First-principles data

Calculations on the ligand-exchange pathway from TiBr₄ + Al(C₂H₅)₃ to Ti(C₂H₅)Br₃ + Al(C₂H₅)₂Br in the gas phase with transition-state theory with Eckart tunneling on ωB97M-V//ωB97X-D3(BJ) (remark: not checked against measurements; overstated, as the saddle lies below the reactants) yield a log10 of the rate constant in cm³ molecule⁻¹ s⁻¹ (100 °C, high-pressure limit) of -14.0, a log10 of the rate constant in cm³ molecule⁻¹ s⁻¹ (200 °C, high-pressure limit) of -14.4, a log10 of the rate constant in cm³ molecule⁻¹ s⁻¹ (300 °C, high-pressure limit) of -14.6 and a log10 of the rate constant in cm³ molecule⁻¹ s⁻¹ (400 °C, high-pressure limit) of -14.7.

With binary-encounter-Bethe (BEB) theory on Hartree-Fock orbitals with an ωB97M-V threshold, we obtain for gaseous Y(tBu)Cl2 (name: (tert-butyl)dichloroyttrium) (remark: not checked against measurements; Hartree-Fock's electronic state may differ from DFT's) a total electron-impact ionization cross section at 70 eV of 21.0 Å², a total electron-impact ionization cross section at 100 eV of 20.3 Å², a total electron-impact ionization cross section at 200 eV of 15.9 Å², a total electron-impact ionization cross section at 500 eV of 9.18 Å² and a total electron-impact ionization cross section at 1000 eV of 5.53 Å².

With r2SCAN, we obtain for the Σ77 (8-23)[11-2] symmetric tilt grain boundary in diamond-cubic Si (remark: not checked against measurements) a work of separation to the crystal's plain, relaxed faces of 2.33 J/m² and a work of cleaving the perfect crystal on the boundary's planes of 3.12 J/m².

Calculations on O at the Σ3 CSL twist boundary on the (110) plane of bcc Mo (interstitial, 4.75 solute atoms per nm²) with r2SCAN yield a shortest O-Mo distance of 2.06 Å, a Bader charge of the O solute of -1.28 e and an expansion normal to the boundary, relative to the clean one of 0.25 Å.